Calculated properties

cadmium tin phosphide in R3m, No. 160, tellurium at the phosphorus position (Te_{P}) (next to 3 Cd and 1 Sn), doped with 7.14% tellurium by DFT (PBEsol) → density of states within about 0.4 eV of the Fermi energy 0.181 states/eV per atom
Si₃C₂Ge in I4̄m2, No. 119, arsenic at the germanium position (As_{Ge}), sublattice concentration 1/5 by PBEsol+D3(BJ) → density of states within about 0.4 eV of the Fermi energy 0.150 states/eV per atom
Sn₂SiGe₃ in P3m1, No. 156, indium at the tin position (In_{Sn}) (next to 3 Ge and 1 Si), sublattice concentration 1/8 by DFT (PBEsol) → density of states within about 0.4 eV of the Fermi energy 0.148 states/eV per atom
TaTiRu₃Co₃ in P4mm, No. 99 by WC → density of states within about 0.4 eV of the Fermi energy 1.244 states/eV per atom
NbMoN₂ in Pmm2, No. 25, tungsten at the niobium position (W_{Nb}), sublattice concentration 1/8 by DFT (PBE) → density of states within about 0.4 eV of the Fermi energy 0.424 states/eV per atom
MgZn2-type YRe₂ by DFT (PBE) → density of states within about 0.4 eV of the Fermi energy 0.757 states/eV per atom
NbMoS₂Se₂ in P6̄m2, No. 187, antimony at the molybdenum position (Sb_{Mo}), sublattice concentration 1/4 by DFT-LDA (remark: doubtful) → density of states within about 0.4 eV of the Fermi energy 0.563 states/eV per atom
SrAuSi₃ in I4mm, No. 107, cadmium at the gold position (Cd_{Au}), +0.75% biaxial strain in the (001) plane (indexed on the ordered cell), 1 in 9 by DFT (PBEsol) → density of states within about 0.4 eV of the Fermi energy 0.251 states/eV per atom
TaSn2S6 in P-3m1, neutral Sn-on-S antisite (site 1 of 3), 36-atom cell by PBE+D3(BJ) → density of states within about 0.4 eV of the Fermi energy 0.284 states/eV per atom
Ti5Al2C3 in R-3m by LAK → density of states within about 0.4 eV of the Fermi energy 0.311 states/eV per atom
Si₄GeC₃ in P4̄3m, No. 215, nitrogen at the germanium position (N_{Ge}), sublattice concentration 1/4 by DFT-LDA → density of states within about 0.4 eV of the Fermi energy 0.048 states/eV per atom
TiMoRh₃Co₃ in P4mm, No. 99, ruthenium at the cobalt position (Ru_{Co}) (next to 4 Co, 4 Mo and 4 Rh), sublattice concentration 1/12 by DFT (PBE) → density of states within about 0.4 eV of the Fermi energy 0.876 states/eV per atom
In₂NP in R3m, No. 160, carbon at the nitrogen position (C_{N}), sublattice concentration 1/7 by DFT (PBEsol) → density of states within about 0.4 eV of the Fermi energy 0.140 states/eV per atom
TaWCN in Pmm2, Nb substituting for Ta, 25% Nb by r2SCAN meta-GGA → density of states within about 0.4 eV of the Fermi energy 0.092 states/eV per atom
ZrAsP in Pmc2₁, No. 26 by DFT (PBE) → density of states within about 0.4 eV of the Fermi energy 0.180 states/eV per atom
Be₁₂Pt in I4/mmm, No. 139, neutral beryllium vacancy (V_{Be}) (site 1 of 3), 52-site supercell by DFT (PBE) → density of states within about 0.4 eV of the Fermi energy 0.147 states/eV per atom